Crystal, Symmetry, System, Theory, Result
orthorhombic Sr₂Cu₃O₅, Cmmm, -, r²SCAN, DOS within ~0.2 eV of EF 0.311 states/eV per atom
tetragonal VW₄Ge₃, I4/mcm, "biaxial ε∥ = +0.75%, (001) plane", r²SCAN, strain perpendicular to the (001) plane -0.587 %
tetragonal EuSrTi₂O₆, I-42m, "biaxial ε∥ = +1.5%, (001) plane", GGA-PBEsol, average volume per atom 11.9 Å^3/atom
BaPd2Zn5, Immm, -, r²SCAN, ΔHf -0.36 eV per atom